r²SCAN gives tetragonal magnesium germanium arsenide (MgGeAs2) (space group I-42d) a density of 4.15 g/cm³, an energy above competing phases of 8 meV/atom and a cohesive energy of 3.19 eV/atom.
r2SCAN+rVV10 gives orthorhombic HoBr2F (space group Cmcm) a density of 5.41 g/cm³ and an energy above competing phases of 68 meV/atom.
r2SCAN+U gives trigonal Mn3Rb6Cl14 (space group P3) a density of 2.52 g/cm³ and an energy above competing phases of 39 meV/atom.
r2SCAN+rVV10 gives monoclinic In2Ag2GeS6 (space group Cc) a density of 4.67 g/cm³, an energy above competing phases of -1 meV/atom and a cohesive energy of 3.63 eV/atom. Measurements on In2Ag2GeS6 (Cc) find a density of 4.6604 g/cm³ (monoclinic, calculated from X-ray cell, X-ray diffraction).
r²SCAN gives NdMg5Bi4 (space group P-3m1) a density of 6.28 g/cm³, an energy above competing phases of 30 meV/atom and a states at Fermi level of 0.27 per eV per atom.
r²SCAN gives KAg3Zn2 (space group Cmcm) a density of 6.27 g/cm³, an energy above competing phases of -17 meV/atom, a cohesive energy of 2.12 eV/atom and a states at Fermi level of 0.22 per eV per atom.
r2SCAN+rVV10 predicts that triclinic Cu13Si2 (space group P-1) has a density of 8.56 g/cm³, an energy above competing phases of 27 meV/atom, a cohesive energy of 4.25 eV/atom and a states at Fermi level of 0.27 per eV per atom.
r²SCAN gives La3AlO (space group Pm-3m) a density of 5.98 g/cm³, an energy above competing phases of -31 meV/atom, a cohesive energy of 5.10 eV/atom and a states at Fermi level of 0.48 per eV per atom.
r²SCAN gives hexagonal GaCo3Nb2 (space group P6_3/mmc) a density of 8.72 g/cm³, an energy above competing phases of 55 meV/atom, a cohesive energy of 5.20 eV/atom and a states at Fermi level of 0.70 per eV per atom.
r²SCAN gives orthorhombic praseodymium gallate (PrGaO3) (space group Pnma) a density of 7.34 g/cm³ and an energy above competing phases of -11 meV/atom. Experiment gives it a density of 7.399 g/cm³ (perovskite, from unit-cell volume).
r²SCAN gives orthorhombic Sc3As2S (space group Immm) a density of 4.48 g/cm³, an energy above competing phases of -6 meV/atom, a cohesive energy of 5.25 eV/atom and a states at Fermi level of 0.28 per eV per atom.
r²SCAN predicts that orthorhombic Al6CuRu5 (space group Immm) has a density of 7.66 g/cm³, an energy above competing phases of -8 meV/atom, a cohesive energy of 5.45 eV/atom and a states at Fermi level of 0.40 per eV per atom.